With DFT (PBEsol), we obtain for the (110) surface plane of NiCoFe2 (No. 123) (6.8 Å thick film) a computed band gap of 0.00 eV.